DFT results

formula, space group, system, functional, remark, result
iridium, "Fm-3m, cubic", "freestanding 1.11-nm-thick (111)-oriented thin film, 5 monolayers", PBEsol on rescaled r2SCAN geometries, this method missed its lab check on elements' work functions, work function 5.66 eV
an adlayer of WCp on W(110), -, 1.78 nm² cell, rev-vdW-DF2, -, eΦ at an adsorbate coverage of 5.1 per nm² 3.61 eV; average Bader charge per adsorbate at a coverage of 5.1 nm⁻² -0.36 e
"initially bare Ru(0001), after adsorbing 5.3 N per nm²", -, 0.76 nm² cell, RPBE//r2SCAN+rVV10, r2SCAN+rVV10 missed its lab check on level shifts, work function Φ 5.22 eV; ΔWF vs. unmodified surface 0.42 eV
an adlayer of OH on Si-terminated C54-TiSi2(111), -, 1.36 nm² cell, rev-vdW-DF2, "the surface itself rearranges; may be far too high, as forms that rebuild the surface were set aside", eΦ at an adsorbate coverage of 8.8 per nm² 3.46 eV; average Bader charge per adsorbate at a coverage of 8.8 nm⁻² -0.82 e; eΦ at an adsorbate coverage of 11.0 per nm² 3.71 eV; average Bader charge per adsorbate at a coverage of 11.0 nm⁻² -0.81 e; eΦ at an adsorbate coverage of 13.2 per nm² 4.01 eV; average Bader charge per adsorbate at a coverage of 13.2 nm⁻² -0.81 e
SiF adlayer on the Si-terminated CoSi2(111) surface, -, supercell area of 1.12 nm², rev-vdW-DF2, -, eΦ at an adsorbate coverage of 8.1 per nm² 5.76 eV; average Bader charge per adsorbate at a coverage of 8.1 nm⁻² 0.07 e; eΦ at an adsorbate coverage of 9.0 per nm² 5.96 eV; average Bader charge per adsorbate at a coverage of 9.0 nm⁻² 0.06 e; eΦ at an adsorbate coverage of 9.9 per nm² 5.98 eV; average Bader charge per adsorbate at a coverage of 9.9 nm⁻² 0.07 e
SiF adlayer on the Si-terminated NiSi2(111) surface, -, supercell area of 1.15 nm², rev-vdW-DF2, -, eΦ at an adsorbate coverage of 10.4 per nm² 5.92 eV; average Bader charge per adsorbate at a coverage of 10.4 nm⁻² 0.07 e; eΦ at an adsorbate coverage of 12.2 per nm² 6.51 eV; average Bader charge per adsorbate at a coverage of 12.2 nm⁻² 0.07 e
an adlayer of Al(CH3) on Al-terminated γ-TiAl(110), -, 1.37 nm² cell, rev-vdW-DF2, -, eΦ at an adsorbate coverage of 8.8 per nm² 4.57 eV; eΦ at an adsorbate coverage of 9.5 per nm² 4.39 eV
adsorbed layer of F atoms on Cu(111), -, supercell area of 0.9 nm², rev-vdW-DF2, -, eΦ at an adsorbate coverage of 1.1 per nm² 5.22 eV; average Bader charge per adsorbate at a coverage of 1.1 nm⁻² -0.69 e; eΦ at an adsorbate coverage of 4.4 per nm² 5.89 eV; average Bader charge per adsorbate at a coverage of 4.4 nm⁻² -0.68 e; eΦ at an adsorbate coverage of 6.7 per nm² 6.41 eV; average Bader charge per adsorbate at a coverage of 6.7 nm⁻² -0.66 e
tungsten carbide, "P-6m2, hexagonal", "freestanding 1.17-nm-thick (11-20)-oriented thin film, 8 monolayers", RPBE on rescaled r2SCAN geometries, this method missed its lab check on elements' work functions, work function 4.54 eV
"SiH3* adlayer on HfSi(210) (Si termination, b < c < a)", -, supercell area of 1.07 nm², rev-vdW-DF2, -, eΦ at an adsorbate coverage of 0.9 per nm² 4.21 eV; average Bader charge per adsorbate at a coverage of 0.9 nm⁻² -0.49 e; eΦ at an adsorbate coverage of 1.9 per nm² 4.80 eV; average Bader charge per adsorbate at a coverage of 1.9 nm⁻² -0.44 e; eΦ at an adsorbate coverage of 2.8 per nm² 4.61 eV; average Bader charge per adsorbate at a coverage of 2.8 nm⁻² -0.44 e
ruthenium monosilicide, "Pm-3m, cubic", "freestanding 0.62-nm-thick (110)-oriented thin film, 3 monolayers", RPBE on rescaled r2SCAN geometries, this method missed its lab check on elements' work functions, work function 4.73 eV
Al(110) + 6.7 S/nm² (adsorbed on the bare surface), -, 0.90 nm² supercell, rev-vdW-DF2//r2SCAN+rVV10, "a rebuilt layer, which a real surface needn't reach; r2SCAN+rVV10 missed its lab check on level shifts", work function Φ 4.48 eV; ΔWF vs. unmodified surface 0.22 eV
coherently strained Os on Mo(100), -, 1 monolayer, r2SCAN+rVV10, the slab's magnetism may be an artefact, "work function Φ 4.63 eV; nearest-neighbour distance between first-layer atoms and substrate Mo atoms 2.54 angstrom; Bader charge q per atom, first atomic layer -0.72 e; absolute Hirshfeld spin moment per atom of the top layer 0.01 Bohr magnetons; d-band center of the topmost atomic layer (EF = 0) -1.62 eV"
Al adatom on free-standing graphene with a hexavacancy (one six-membered ring missing) whose 6 rim atoms are replaced by N, -, "initial adsorption site, periodic layer of 66 atoms per supercell", r2SCAN+rVV10, -, Φ (atom side) 4.17 eV
Cp-covered Al/Ni-terminated NiAl(110), -, supercell area of 1.64 nm², rev-vdW-DF2, -, eΦ at an adsorbate coverage of 0.6 per nm² 4.37 eV; average Bader charge per adsorbate at a coverage of 0.6 nm⁻² -0.88 e; eΦ at an adsorbate coverage of 1.2 per nm² 3.99 eV; average Bader charge per adsorbate at a coverage of 1.2 nm⁻² -0.90 e; eΦ at an adsorbate coverage of 1.8 per nm² 3.85 eV; average Bader charge per adsorbate at a coverage of 1.8 nm⁻² -0.82 e
"isolated Ni atom on unsupported graphene with a tetravacancy centred on one C site, its three neighbours also missing", -, "initial adsorption site, periodic layer of 68 atoms per supercell", r2SCAN+rVV10, -, Φ (atom side) 4.53 eV
adsorbed CHC on the (0001) surface of cobalt, -, supercell area of 0.85 nm², rev-vdW-DF2, the surface itself rearranges, eΦ at an adsorbate coverage of 9.4 per nm² 3.94 eV; average Bader charge per adsorbate at a coverage of 9.4 nm⁻² -0.61 e
an adlayer of CH2CHCHCH2 on Rh(211), -, 1.07 nm² cell, rev-vdW-DF2, -, eΦ at an adsorbate coverage of 0.9 per nm² 4.53 eV; average Bader charge per adsorbate at a coverage of 0.9 nm⁻² -0.13 e; eΦ at an adsorbate coverage of 1.9 per nm² 4.19 eV; average Bader charge per adsorbate at a coverage of 1.9 nm⁻² -0.17 e; eΦ at an adsorbate coverage of 2.8 per nm² 4.20 eV; average Bader charge per adsorbate at a coverage of 2.8 nm⁻² -0.23 e
coherently strained Ir on Mg(0001), -, 3 ML film, r2SCAN+rVV10, -, work function Φ 5.05 eV; nearest-neighbour distance between first-layer atoms and substrate Mg atoms 2.70 angstrom; absolute Hirshfeld spin moment per atom of the top layer 1.16 Bohr magnetons; d-band center of the topmost atomic layer (EF = 0) -1.77 eV
Pt(111) + 30.0 H/nm² (adsorbed on the bare surface), -, 0.80 nm² supercell, RPBE//r2SCAN+rVV10, "a rebuilt layer, which a real surface needn't reach; r2SCAN+rVV10 missed its lab check on level shifts; r2SCAN+rVV10's magnetism here may be an artefact", work function Φ 4.88 eV; ΔWF vs. unmodified surface -0.62 eV
rhodium aluminide, "Pm-3m, cubic", "freestanding 0.74-nm-thick (100)-oriented thin film, 5 atomic planes, top and bottom surfaces terminated by aluminum", r²SCAN, "this method missed its lab check on elements' work functions; magnetic here, unlike the bulk, perhaps spuriously", work function 4.03 eV
"CHC* adlayer on TiSi(210) (Si termination, b < c < a)", -, supercell area of 0.97 nm², rev-vdW-DF2, -, eΦ at an adsorbate coverage of 4.1 per nm² 4.28 eV; average Bader charge per adsorbate at a coverage of 4.1 nm⁻² -2.03 e
"initially bare Ag(111), after adsorbing 20.8 Cl per nm²", -, 0.86 nm² cell, r2SCAN+rVV10, "a rebuilt layer, which a real surface needn't reach; this method missed its lab check on level shifts", work function Φ 5.86 eV; ΔWF vs. unmodified surface 1.35 eV
ruthenium aluminide, "Pm-3m, cubic", "freestanding 3.13-nm-thick (100)-oriented thin film, 21 atomic planes, top and bottom surfaces terminated by aluminum", PBEsol on rescaled r2SCAN geometries, this method missed its lab check on elements' work functions, work function 3.24 eV